## GaMe3 adsorbed on chlorinated monoclinic HfO2(-111), with 2.3 terminal Cl and 6.9 bridging Cl per nm², coverage 0.76 per nm², intact
r²SCAN+rVV10 results
shortest adsorbate–surface Ga–Cl distance: 2.81 Å
largest change in Ga-C bond length on adsorption: 0.014 Å

## Al-doped SiGe (F-43m, 3.7×10²⁰ cm⁻³, 1.56% of Ge sites substituted), chemically ordered alloy, periodic neutral impurities, r2SCAN lattice of the undoped host, spin-orbit coupling neglected
LAK on r²SCAN geometries results
remark: the same calculation in HSE06 missed its lab check
m_opt (pristine host, rigid-band model, equal hole density): 0.314 m_e
unscreened plasma energy of the undoped host in the rigid-band approximation at the same hole concentration: 1.27 eV

## atomic F adsorbed on Si-terminated IrSi(011) (axes b < a < c) precovered with 5.7 F per nm², slab cell with a surface area of 1.57 nm²
rev-vdW-DF2 results
remark: the surface itself rearranges; an adsorbed state may be short-lived
shortest F-Si distance (adsorbate F, surface Si): 1.61 Å

## InGaZnO4 (space group P2/m), P on O's site, Ga and Zn ordered in rows, charge +2, spin 1/2, on the O site with 2 Ga and 2 Zn at a mean 2.03 Å, about C1 symmetry, nucleus: O with 2 Ga at 1.94 to 1.96 Å and 2 Zn at 1.99 to 2.07 Å, 3.26 Å from the atom with the most spin
DD-PBE0 on HSE06 geometries results
remark: this charge is never the stable one
¹⁷O hyperfine coupling (A_xx + A_yy + A_zz)/3: -22.5 MHz
anisotropic ¹⁷O hyperfine coupling constant b (A∥ = a + 2b): -8.00 MHz
oxygen-17 quadrupole coupling constant (QCC): 3.12 MHz
integrated spin magnetization in the atom's Voronoi volume: 0.048 electrons

## SnS-type monolayer SnS, with -4% biaxial strain applied, after relaxing an initially polar structure
r²SCAN+rVV10 results
remark: not checked against measurements
valence band maximum relative to the vacuum above (at 0.74 of the way from Γ to X): -4.703 eV
Γ-point CB edge position vs. top vacuum level: -3.212 eV

## the gas-phase dissociation SiHBr2I → SiHBrI + Br
ωB97M-V//ωB97X-D3(BJ) results
remark: not checked against measurements
ΔE_diss(0 K): 3.80 eV

## the reaction 2 TaCl5(g) + 11 Al(CH3)3(g) → Ta2Al(s) + 10 Al(CH3)2Cl(g) + 13 CH3(g)
ωB97M-V with measured sublimation enthalpies and rev-vdW-DF2's formation energy of the solid results
remark: this method missed its lab check
change in enthalpy on reaction, ΔH, at 298 K: 16.31 eV

## wurtzite ZnO (space group P63mc), As on Zn's site, charge +1, no free-carrier scattering, 1e20 defects/cm³
HSE06 (partly with r²SCAN force constants) + T-matrix and Boltzmann transport results
remark: the same calculation in r2SCAN missed its lab check on dopants that give free carriers; the defect's scattering is probably a little low
defect contribution to the mean phonon scattering rate at 1.5 THz: 28 ns⁻¹
defect contribution to the mean phonon scattering rate at 2 THz: 120 ns⁻¹
defect contribution to the mean phonon scattering rate at 3 THz: 73 ns⁻¹
defect contribution to the mean phonon scattering rate at 4 THz: 78 ns⁻¹

## tetragonal P42/nmc ZrO2 with Ga and V substituting 6.25% and 6.25% of the cations, respectively, cell and ions relaxed to zero stress, single Zr28Ga2V2O64 SQS cell
r²SCAN+rVV10 results
remark: the tetragonal cell is distorted, and is tetragonal only on average
effective number of nearest neighbors of Ga: 4.9
mean bond length around Ga: 1.935 Å
effective number of nearest neighbors of Zr: 6.5
mean bond length around Zr: 2.143 Å
effective number of nearest neighbors of V: 4.0
mean bond length around V: 1.735 Å

## Si-doped InAs (F-43m, 5.6×10²⁰ cm⁻³, 3.12% of In sites substituted), periodic impurity array (q = 0), undoped r2SCAN+rVV10 latt. params., w/o SOC
TASK on r²SCAN geometries results
remark: the same calculation in HSE06 missed its lab check; the Fermi level is uncertain; the sampled k-points may miss some valleys
Fermi energy E_F above the valence-band maximum (VBM): 1.832 eV
absorption-edge blueshift: 1.303 eV

## orthorhombic PtSi (space group Pnma)
RPBE//rev-vdW-DF2 results
heat of formation at 298 K from harmonic phonons: -0.647 eV/atom

## 3C-SiC (space group F-43m), Cd on Si's site
DD-RSH-CAM results
(1+/0) thermodynamic transition level above the valence band edge: 0.80 eV
(1+/0) thermodynamic transition level below the conduction band edge: 1.65 eV
(0/1−) thermodynamic transition level above the valence band edge: 1.21 eV
(0/1−) thermodynamic transition level below the conduction band edge: 1.23 eV
(1−/2−) thermodynamic transition level above the valence band edge: 1.66 eV
(1−/2−) thermodynamic transition level below the conduction band edge: 0.78 eV

## gaseous Mo(NtBu)2Me2, name: bis(tert-butylimido)dimethylmolybdenum
binary-encounter-Bethe (BEB) theory on Hartree-Fock orbitals with an ωB97M-V threshold results
remark: not checked against measurements; Hartree-Fock's electronic state may differ from DFT's
total electron ionization cross section at 70 eV: 35.1 Å²
total electron ionization cross section at 100 eV: 34.3 Å²
total electron ionization cross section at 200 eV: 27.4 Å²
total electron ionization cross section at 500 eV: 16.1 Å²
total electron ionization cross section at 1000 eV: 9.77 Å²

## reaction Ni(iPr-dad)2* → Ni(iPr-dad)* + iPr-dad* on Al/Ni-terminated NiAl(110), iPr-dad: 1,4-diisopropyl-1,4-diazabutadiene
rev-vdW-DF2 results
remark: DFT didn't follow the whole path
Ni–N distance in the transition state, breaking bond: 1.90 Å
imaginary frequency of the transition state (magnitude, rigid slab): 21 cm^-1
net charge on the adsorbate at the saddle point (Bader partitioning): -0.70 e
E_ZPE(TS) − E_ZPE(IS): -0.06 eV

## the reaction cyclo[C(CHCH2)CCHCHCH]* + O* → cyclo[C(CHCH2)CCCHCH]* + OH* on Ru(10-15)
optB88-vdW//rev-vdW-DF2 results
remark: the same calculation in rev-vdW-DF2 missed its lab check; the barrier may be too low, as DFT didn't follow the whole path
energy barrier measured from the isolated adsorbed reactants: 1.74 eV

## unsupported 8-cation-layer ZrO2 (112) slab cleaved from the tetragonal P42/nmc phase, 3 adsorbed NH3 per face per 37 Å² surface unit cell, indices based on a 3.6 × 3.6 × 5.2 Å unit cell
r²SCAN+rVV10 results
remark: not checked against measurements; only metastable; rough
triplet energy relative to the singlet: 4.5 eV

## aqueous cleavage of the Si-O bond of Si(OH)2-O in the ring Si(OH)2O(SiH2O) (a cluster model of strained SiO2) by acid hydrolysis with H3O⁺, 3 extra explicit H2O, [etchant] = 1 M, associative pathway
ωB97M-V/SMD//B3LYP-D4 results
remark: this method missed its lab check; probably too high, as the hydronium must stay beside the bond
electronic energy of the post-reaction complex with respect to the separated reactants: -126.8 kJ/mol

## Mo(CO)6* + O* → Mo(CO)5* + CO2* on Mo(321)
r²SCAN+rVV10//rev-vdW-DF2 results
remark: the same calculation in rev-vdW-DF2 missed its lab check; a lower path, on which other bonds change too, may exist
energy barrier measured from the isolated adsorbed reactants: 2.25 eV

## (2×2)-O_fcc/Ir(111) at θ_O = 0.25, N atom (in C10H28N5Ta; bonded to 2 C and Ta; N-C 1.32 to 1.47 Å, N-Ta 2.23 Å) of reacted Ta(NMe2)5 (split into C10H28N5Ta (on Ir and O) and 2 × H (on Ir)), coverage = 0.98/nm2
r²SCAN+rVV10 results
remark: other products may be lower
z coordinate relative to the highest non-hydrogen atom of the slab without adsorbate: 1.6 Å

## tetragonal (P42/nmc) phase of ZrO2 doped with Gd on 6.25% of cation sites, with 1.56% of the O sites vacant for charge compensation, lattice-matched to the polar phase's (001) plane under 0% biaxial strain, own minimum-energy orientation, cation disorder from a single Zr30Gd2O63 SQS
DFT-r2SCAN results
remark: not checked against measurements
mean optical dielectric constant: 4.99

## gas-phase reaction MoO2Br2 + Si(OOH)(OSiH3)3 → MoO2(OOSi(OSiH3)3)Br + HBr, second reactant: a molecular model of a hydroperoxide; surface modeled: silica
transition-state theory with Eckart tunneling on r²SCAN-D4//ωB97X-D3(BJ) results
remark: not checked against measurements; another of the model's groups binds in the highest saddle, which may lie too low
log10 rate constant (cm3 molecule-1 s-1, 100 °C, high-P limit): -19.3
log10 rate constant (cm3 molecule-1 s-1, 200 °C, high-P limit): -18.8
log10 rate constant (cm3 molecule-1 s-1, 300 °C, high-P limit): -18.4
log10 rate constant (cm3 molecule-1 s-1, 400 °C, high-P limit): -18.2

## amorphous oxide of In and Ga in the atomic ratio 1:2, Ga atom (neighbours O at 1.86, 1.89, 2.00, 2.03, 2.08 and 2.24 Å; nearest metal Ga at 2.77 Å; 4.28 Å from the defect) at interstitial H (charge 0; as H on metal; nearest metals Ga at 2.0 Å, Ga at 2.7 Å, Ga at 2.8 Å, Ga at 3.0 Å and Ga at 3.1 Å)
HSE06 on r²SCAN geometries results
remark: a learned potential made the glass; this form is never the stable one in HSE06
spin-up minus spin-down s-electron count in the atomic PAW sphere: 0.001 electrons
p-projected spin density integrated over the atomic PAW sphere: 0.001 electrons
on-site d spin population (PAW sphere): 0.000 electrons

## α-cristobalite SiO2(101) with single silanols (one OH per surface Si) at 4.9 per nm², reaction O-Co(C5H5)* + H2O + H2O → O-Co(OH)* + CpH + H2O (co-reactant's ligand exchange; following O-H* + CoCp2 → O-Co(C5H5)* + CpH; the grafted Co is bonded to one O and one OH of the surface), in-plane supercell area 1.63 nm²
transition-state theory on r²SCAN+rVV10 results
remark: this method missed its lab check on barriers; a spin crossing wasn't calculated; the products lie above the transition state; the reference surface isn't in its lowest form; the reference surface relaxed to a lower form
log10 k_ads→TS (k in s⁻¹) at 100 °C: -4.6
log10 k_ads→TS (k in s⁻¹) at 200 °C: -1.4
log10 k_ads→TS (k in s⁻¹) at 300 °C: 0.7
log10 k_ads→TS (k in s⁻¹) at 400 °C: 2.2

## amorphous Si3N4 surface with 4.3 NH2 nm⁻² and 4.3 NH nm⁻², reaction C6H5S* + H* → PhSH at a full inhibitor layer of benzenethiol (bound by PhSH + NH2* → C6H5S* + NH3; 3.4 per nm²), in-plane cell area 1.16 nm²
ωB97M-V//r²SCAN+rVV10 results
remark: r2SCAN+rVV10 missed its lab check on layers' densities and losses; its edge-sharing tetrahedra may be unusually reactive; one patch of a glass that a learned potential made; the slab has a lower form
ΔE_rxn (adsorbed products): 3.01 eV
reaction energy including product desorption: 3.95 eV
byproduct desorption energy, E_des: 0.94 eV

## amorphous oxide of In and Zn in the atomic ratio 1:1, In atom (bonded to 6 O at 2.10 to 2.26 Å), quenched, defect-free, sample ID 4
HSE06 on r²SCAN geometries results
remark: such values missed their lab check, which had only other elements; a learned potential made the glass
¹¹⁵In nuclear quadrupole coupling constant (C_Q): 145 MHz

## bare W(110), Si atom (bonded to 3 C and Cl) of intact adsorbed SiMe3Cl, coverage 0.88 per nm²
r²SCAN ΔSCF on r²SCAN+rVV10 geometries results
remark: its lab check passed, but had no case like this; at best metastable, as a reacted form is lower; a charge-transfer final state, so the main line may lie higher
Si 2p3/2 binding energy (referenced to the Fermi level, calibrated to one measured line): 101.42 eV

## gas-phase dissociative ionization e⁻ + AcOMe → CH3CO + OCH3⁺ (rearranged) + 2 e⁻, parent molecule: methyl acetate
r²SCAN-D4//ωB97X-D3(BJ) results
thermochemical reaction threshold ΔE(0 K): 11.46 eV

## amorphous oxide of In and Zn in the atomic ratio 5:1, metal atom (of those within 4 Å) whose 1s level changes most at interstitial H (charge +1)
HSE06 ΔSCF on r²SCAN geometries results
remark: not checked against measurements; a learned potential made the glass
1-standard-deviation spread of the In 3d XPS chemical shift over the 5 sites at which that atom is indium: 0.07 eV

## gas-phase dissociation α-terpinene → C7H9 (SMILES CC1=CC=[C]CC1) + iPr, parent molecule: 1-isopropyl-4-methyl-1,3-cyclohexadiene
B2GP-PLYP-D3(BJ)//ωB97X-D3(BJ) results
remark: not checked against measurements
ΔE_diss(0 K): 4.25 eV

## reaction Si2* → 2 Si* on Al-terminated θ-CuAl2(001)
optB88-vdW//rev-vdW-DF2 results
remark: the same calculation in rev-vdW-DF2 missed its lab check; an earlier saddle may be higher; no saddle was found on the path
peak energy of the proposed reaction pathway with respect to the adsorbed reactant: 0.15 eV

## dissociative attachment of a free electron to CoCl(CO)2 (gas phase, products Co(CO)2⁻ and Cl)
PBE0-D3(BJ)//ωB97X-D3(BJ) results
remark: not checked against measurements; a ground state's spin is unsure
thermochemical reaction threshold ΔE(0 K): 3.04 eV

## HF-mediated Ga–P bond scission in the GaP model cluster Ga(OH)2(H2O)-PH2 in water, 6 extra explicit H2O, [etchant] = 1 M, incoming ligand coordinates to the metal first
ωB97M-V/C-PCM//B3LYP-D4 results
remark: this method missed its lab check; the metal has fewer neighbors than in many solids, so may react far more easily than its film; the metal may hold too few waters; ωB97M-V's barriers on metals are below measured ones
Gibbs free energy of activation ΔG‡ at 25 °C for the greatest climb from the reactants or any previously reached minimum: 77.3 kJ/mol
decadic logarithm of the Eyring–Polanyi rate per bond in s⁻¹ at 25 °C with etchant at 1 mol dm⁻³: -0.7